Within r²SCAN+rVV10, a free-standing (001)-cut slab of Pbca TiO2 (brookite) containing 6 layers of metal atoms (Miller indices referred to a 9.2 × 5.4 × 5.1 Å cell, 3 H2O adsorbed per 50 Å² surface cell on each side) (remark: not checked against measurements; sensitive to the arrangement of H) is found to have an absolute vacuum-level difference between the two surfaces of 0.00 eV and a change in ionization potential relative to the bare film (from the bulk VBM, averaged over both surfaces) of -0.56 eV.
Within LDA on r²SCAN+rVV10 geometries, a free-standing (011) film of 8 cation layers cut from monoclinic (P21/c) ZrO2 (with 1 NH3 taken up on each face per 38 Å² cell) (remark: not checked against measurements; sensitive to the arrangement of H) is found to have an absolute vacuum-level difference between the two surfaces of 0.01 eV.
an unsupported 8-cation-layer HfO2 (112) slab cleaved from the tetragonal P42/nmc phase (Miller indices referred to a 3.6 × 3.6 × 5.2 Å cell, 4 H2O adsorbed per 36 Å² surface cell on each side) was studied in r²SCAN+rVV10 (remark: not checked against measurements; it may have no barrier to the lower form; some molecules are loosely bound and turn easily; sensitive to the arrangement of H; only metastable), where its absolute vacuum-level difference between the two surfaces equals 0.00 eV and its change in ionization potential relative to the bare film (from the bulk VBM, averaged over both surfaces) equals 0.04 eV.
Within PBEsol on r²SCAN+rVV10 geometries, an unsupported 8-cation-layer Hf0.5Zr0.5O2 (100) slab cleaved from the tetragonal P42/nmc phase (Miller indices referred to a 3.6 × 3.6 × 5.2 Å cell, alternating Hf and Zr planes, 4 H2O adsorbed per 37 Å² cell on each surface) (remark: not checked against measurements; some molecules are loosely bound and turn easily; sensitive to the arrangement of H) is found to have an absolute vacuum-level difference between the two surfaces of 0.00 eV.